Computed values

Q: What does r2SCAN meta-GGA give for F occupying the oxygen site in a-InGaZnO4 (charge -1, as a fluoride ion, with two electrons trapped near it, with F bonded to Ga at 2.05 Å, Zn at 2.16 Å, In at 2.51 Å) (remark: a learned potential made the glass; in a larger cell the conduction band may take its electrons)?
A: The highest harmonic LVM wavenumber of the defect in a rigid host is 284 cm^-1 and the net charge on that F (Bader partitioning) is -0.82 e.